Simulation summary

triclinic Na₂HgSnSeS₃ (#1) by DFT-HSE06 (remark: doubtful: it includes the strain energy of another functional's geometry) → alloy formation enthalpy from the I4̄ parent compounds Na₂HgSnSe₄ and Na₂HgSnS₄ 1.426 meV/atom